Calculated properties

rev-vdW-DF2 run on amorphous SiO2 with 4.1 OH/nm², band of the symmetric Si-Cl stretch of Cl bonded to Si (one mode per cell) at the reacting site before the step O-SiHCl2* + H2O → O-SiHCl(OH)* + HCl (earlier: SiHCl3 binds at O-H and loses Cl as HCl), 1.5 nm² cell (remark: not checked against measurements; one small patch, and a learned potential made the glass; less sure, as it couples to atoms that were held) finished: IR intensity per cell with the field normal to the surface = 0.0 km/mol